First-principles data

Q: What does PBE+D3(BJ) give for a 2D sheet of MoSSe (bilayer, 0° twist, Se at the hollow site)?
A: The calculated min. direct gap is 1.136 eV.

Q: What does HSE06@PBE give for a sheet of WSeTe (two layers, turned 180°, Te over W)?
A: The calculated min. direct gap is 1.560 eV.